DFT results

| Crystal | Space group | Functional | Remark | K/G | Longitudinal speed of sound [km s⁻¹] | Transverse sound velocity [km s⁻¹] | Average speed of sound [km s⁻¹] | T_D [K] | κ_min [W/(m·K)] |
|---|---|---|---|---|---|---|---|---|---|
| orthorhombic Cs2ZrTe3 | Cmcm | r²SCAN+rVV10 | - | 3.19 | 2.30 | 1.08 | 1.22 | 102 | 0.20 |
| monoclinic Zn2Ti3O8 | C2/m | r2SCAN | - | 3.01 | 7.00 | 3.36 | 3.78 | 504 | 1.5 |
| hexagonal LaMg2ZnP3 | P63/mmc | r2SCAN | - | 1.73 | 5.78 | 3.30 | 3.67 | 385 | 0.86 |
| orthorhombic LaCu3Zn2 | Cmmm | r2SCAN | metallic, and in good metals electrons carry most of the heat | 2.50 | 4.38 | 2.24 | 2.51 | 293 | 0.76 |